Calculations on a neutral Ga interstitial in Ga2PSb in P1 (24-atom cell, from the pure elements) with DFT (LDA) (remark: doubtful: it includes the strain energy of another functional's geometry) yield a formation energy of 1.73 eV.
With DFT-HSE06, we obtain for a neutral Ir vacancy in rhombohedral Sr2Ir3Rh in R-3m (24-atom supercell, referenced to the pure elements) (remark: doubtful: it includes the strain energy of another functional's geometry) a formation energy of 1.19 eV.
With TM, we obtain for a neutral Pd vacancy (site 1 of 5) in tetragonal Pd12Sn3Bi in P4/mmm (32-atom supercell, referenced to the pure elements) (remark: doubtful: it includes the strain energy of another functional's geometry) a formation energy of 1.82 eV.
Calculations on a neutral C vacancy (next to 6 V) in trigonal VNbCSn in P-3m1 (32-atom supercell, referenced to the pure elements) with DFT-PBEsol (remark: doubtful) yield a formation energy of 2.30 eV.
With r2SCAN+SOC, we obtain for a neutral Ga interstitial in Sr2IrCu3Ga4 in P-4m2 (30-atom cell, from the pure elements) (remark: doubtful: it includes the strain energy of another functional's geometry) a formation energy of 1.17 eV.
Calculations on a neutral Ca self-interstitial in tetragonal Ca2Au3InGa4 in P-4m2 (30-atom supercell, referenced to the pure elements) with vdW-DF (remark: doubtful: it includes the strain energy of another functional's geometry) yield a formation energy of 1.75 eV.
With PET-MAD-S 1.6 (machine-learned potential), we obtain for a neutral Ba vacancy in tetragonal Ba2Sr8Mg in P4/mmm (33-atom supercell, referenced to the pure elements) a formation energy of 1.00 eV.
Calculations on a neutral Co vacancy in NaLaCoWO6 in P21/m (40-atom cell, from the pure elements) with DFT-r2SCAN yield a formation energy of 2.80 eV.
With r2SCAN+rVV10, we obtain for neutral antisite Ge on the Sc sublattice (site 3 of 3) in triclinic Sc5GeSe5 in P-1 (33-atom supercell, referenced to the pure elements) (remark: doubtful: it includes the strain energy of another functional's geometry) a formation energy of 4.02 eV.
With N12, we obtain for a neutral La vacancy in LaRuGe3 in I4mm (25-atom cell, from the pure elements) (remark: doubtful: it includes the strain energy of another functional's geometry) a formation energy of 5.46 eV.
Calculations on neutral antisite Te on the Mo sublattice (3-fold site) in orthorhombic Mo3VS4Te4 in Imm2 (24-atom supercell, referenced to the pure elements) with r2SCAN+rVV10 (remark: doubtful: it includes the strain energy of another functional's geometry) yield a formation energy of 4.72 eV.
Calculations on a neutral F interstitial in monoclinic ZnIn5Te8 in C2 (28-atom supercell, referenced to the pure elements) with BEEF-vdW (remark: doubtful: it includes the strain energy of another functional's geometry) yield a formation energy of -3.70 eV.